Simulation summary

Q: What does rev-vdW-DF2 give for the saddle-point configuration for an inward O hop at the Ru(10-11) surface (4.5 O nm⁻² adsorbed layer with 3 atoms per cell, most weakly bound atom, between its lowest-energy site at depth 0 to 2.15 Å and that at depth 2.15 to 4.3 Å, other atoms of the layer left on the surface)?
A: The z(O) − z(top atoms of clean surface) is -2.61 Å, the O–Ru nearest-neighbour distance is 1.87 Å, the minimum separation between this O and the remaining O adatoms is 4.19 Å and the O Bader charge is -0.94 e.

Q: What does rev-vdW-DF2 give for the transition state for diffusion of O into the Sc-terminated ScSi(010) surface (axes c < a < b, the most weakly bound atom of an adsorbed layer of 5.2 O atoms/nm² (3 per cell), with the others left on the surface, between its most stable site on the surface and that up to 2.15 Å deep)?
A: The z(O) − z(top atoms of clean surface) is -0.23 Å, the O–Sc nearest-neighbour distance is 2.05 Å, the O–Si nearest-neighbour distance is 2.06 Å, the minimum separation between this O and the remaining O adatoms is 2.68 Å and the O Bader charge is -1.47 e.

Task: estimate the rev-vdW-DF2 result for the O in-diffusion saddle point for the mixed Al–Co termination of CoAl(110) (3 O adatoms per cell (4.4 per nm²), the least tightly bound one between its lowest-energy adsorbed and absorbed (up to 2.15 Å deep) states, the rest staying on the surface) (remark: the saddle leads to a state with another adatom moved).
Answer: z(O) − z(top atoms of clean surface) -0.51 Å, O–Co nearest-neighbour distance 1.85 Å, O–Al nearest-neighbour distance 1.86 Å, minimum separation between this O and the remaining O adatoms 2.44 Å and O Bader charge -1.42 e

Task: estimate the rev-vdW-DF2 result for atomic O on the Si-terminated C49-TiSi2(021) surface (axes a < c < b, the most weakly bound atom of an adsorbed layer of 4.9 O atoms/nm² (4 per cell), with the others left on the surface, most stable site) (remark: the real surface would probably be partly covered by its own adatoms).
Answer: z(O) − z(top atoms of clean surface) 0.58 Å, O–Si nearest-neighbour distance 1.76 Å, O–Ti nearest-neighbour distance 2.25 Å, minimum separation between this O and the remaining O adatoms 2.73 Å and O Bader charge -1.56 e